Calculated properties

Ni substituting for Cr in Mo2CrMn3 (space group R-3m) (1 out of 4) was studied in HSE06, where its substitution energy E_sub equals -0.57 eV.

Co2Rh4Ni5 (space group P-1) was studied in r²SCAN (remark: doubtful), where its formation energy equals 0.02 eV/atom.

Co substituting for Rh (next to 8 Al and 6 Rh) in Rh4CuAl3 (space group Pmmm) (1 out of 16) was studied in PET-OMat-S (machine-learned potential), where its substitution energy E_sub equals 1.14 eV.

the PtNiAgAl3(11-20) surface (space group P3m1) (5.8 Å slab) was studied in EV93, where its DOS within ~0.2 eV of EF equals 0.436 states/eV per atom.

P substituting for N (site 2 of 5) in Hf4Ti3C2N5 (space group R3m) (20% P) was studied in AM05, where its DOS within ~0.4 eV of EF equals 0.333 states/eV per atom.

Within r²SCAN, L12 Pt3Sn is found to have a DOS within ~0.4 eV of EF of 0.315 states/eV per atom.

Rh substituting for Al (4-fold site) in dicalcium aluminate (space group Ima2) (1 out of 8) was studied in HSE06, where its calculated energy separation between the highest filled and lowest empty states equals 2.042 eV, its cell spin magnetic moment equals 2 μB and its maximum local spin moment equals 1.160 μB.

the La2SbSe(11-20) surface (space group R-3m) (11.1 Å slab) was studied in r²SCAN, where its average distance from each atom to its closest neighbor equals 3.055 Å, its film thickness (nucleus to nucleus) equals 9.316 Å and its min. internuclear distance equals 2.957 Å.